DFT results

The reaction C2H5* → H* + C2H4(g) (β-hydride elimination; the group's β H atom goes to the Ge atom that bore the alkyl) at the two atoms of one dimer (Ge-C2H5 and Ge-H) on otherwise H-covered Ge(001)-2×1 (2.56 nm² cell) was studied in r²SCAN+rVV10 (remark: other bonds change too), where its H-Ge distance at the transition state (a bond that the reaction forms) equals 2.17 Å, its C-H distance at the transition state (a bond that the reaction breaks) equals 1.72 Å, its Ge-C distance at the transition state (a bond that the reaction breaks, shorter of two) equals 2.87 Å, its Ge-C distance at the transition state (a bond that the reaction breaks, longer of two) equals 3.30 Å and its lower bound on the transition state's imaginary frequency equals 908 cm-1.